Simulation summary

Crystal  Symmetry  Theory  Calculated direct–fundamental bandgap difference (TASK) [eV]
Zn5Si2O8(O2)  P42/ncm  TASK  0.22